DFT results

amorphous InGaZnO4 cooled from the melt at 270 K/ps, O atom (bonded to 1 In, 1 Ga and 1 Zn; 3.90 Å from the defect) at interstitial H (charge -1; as H on metal; nearest metals In at 1.9 Å, In at 1.9 Å, Zn at 2.9 Å, Ga at 3.1 Å and Zn at 3.7 Å); r2SCAN meta-GGA (remark: such values missed their lab check; a learned potential made the glass; usually not the lowest form at this charge); C_Q (e²qQ/h) of ¹⁷O 5.61 MHz; electric-field-gradient (EFG) asymmetry η 0.39
amorphous multicomponent oxide with In, Ga and Zn cations in a mole ratio of 2:2:1, O atom (bonded to 1 In, 1 Ga and 1 Zn; 2.56 Å from the defect) at interstitial H (charge -1; as H on metal; nearest metals In at 1.8 Å, In at 1.9 Å, Ga at 2.7 Å, Ga at 3.2 Å and In at 3.4 Å); r2SCAN meta-GGA (remark: such values missed their lab check; a learned potential made the glass; usually not the lowest form at this charge); C_Q (e²qQ/h) of ¹⁷O 5.74 MHz; electric-field-gradient (EFG) asymmetry η 0.12
amorphous multicomponent oxide with In, Ga and Zn cations in a mole ratio of 1:3:2, O atom (bonded to 2 Ga and 1 Zn; 2.50 Å from the defect) at an O vacancy holding two H (charge 0; as two H on metals; the missing O was bonded to 2 Ga and 1 Zn; nearest metals Ga at 1.9 Å, Ga at 2.0 Å, Zn at 2.2 Å, Ga at 3.1 Å and Ga at 3.2 Å); HSE06 on r2SCAN geometries (remark: such values missed their lab check; a learned potential made the glass); C_Q (e²qQ/h) of ¹⁷O -3.50 MHz
amorphous In-Ga-Zn oxide (In:Ga:Zn = 2:1:1), O atom (bonded to 2 In, 1 Ga and 1 Zn; 2.86 Å from the defect) at interstitial H (charge +1; as a hydroxyl; nearest metals Ga at 2.4 Å, In at 2.5 Å, Zn at 2.6 Å, In at 2.6 Å and Zn at 3.0 Å); HSE06 on r2SCAN geometries (remark: such values missed their lab check; a learned potential made the glass); C_Q (e²qQ/h) of ¹⁷O 2.36 MHz
amorphous multicomponent oxide with In, Ga and Zn cations in a mole ratio of 1:3:6, O atom (bonded to 1 In and 2 Ga; 2.60 Å from the defect) at interstitial H (charge -1; as H on metal; nearest metals Zn at 1.6 Å, Zn at 1.7 Å, Ga at 2.3 Å, Zn at 2.8 Å and In at 3.1 Å); LAK on r2SCAN geometries (remark: such values missed their lab check; a learned potential made the glass; usually not the lowest form at this charge); C_Q (e²qQ/h) of ¹⁷O 5.02 MHz
amorphous multicomponent oxide with In, Ga and Zn cations in a mole ratio of 4:2:3, O atom (bonded to 3 In and 1 Ga; 4.00 Å from the defect) at an O vacancy holding two H (charge +2; as one H on metal and a hydroxyl; the missing O was bonded to 3 In and 1 Zn; nearest metals In at 2.0 Å, Zn at 2.1 Å, In at 2.3 Å, In at 2.7 Å and Ga at 3.1 Å); HSE06 on r2SCAN geometries (remark: such values missed their lab check; a learned potential made the glass; the sign means little, as η is near 1); C_Q (e²qQ/h) of ¹⁷O 2.37 MHz
amorphous Ga-Zn oxide (Ga:Zn = 1:2), O atom (bonded to 1 Ga and 3 Zn; 3.07 Å from the defect) at an O vacancy (charge 0; the missing O was bonded to 2 Ga and 2 Zn; nearest metals Ga at 1.6 Å, Ga at 1.7 Å, Zn at 2.6 Å, Zn at 2.8 Å and Zn at 3.3 Å); r2SCAN meta-GGA (remark: such values missed their lab check; a learned potential made the glass; includes a lasting rearrangement of the glass); C_Q (e²qQ/h) of ¹⁷O 2.58 MHz; electric-field-gradient (EFG) asymmetry η 0.71
amorphous multicomponent oxide with In, Ga and Zn cations in a mole ratio of 10:1:1, O atom (bonded to 3 In and 1 Zn; 3.44 Å from the defect) at interstitial H (charge -1; as a hydroxyl; nearest metals In at 2.5 Å, In at 2.6 Å, In at 2.8 Å, In at 2.8 Å and Zn at 3.4 Å); r2SCAN meta-GGA (remark: such values missed their lab check; a learned potential made the glass; it may ionize in a larger cell; metals trap two of the electrons, and in HSE06 such forms are almost never as stable as charge +1); C_Q (e²qQ/h) of ¹⁷O -2.91 MHz; electric-field-gradient (EFG) asymmetry η 0.81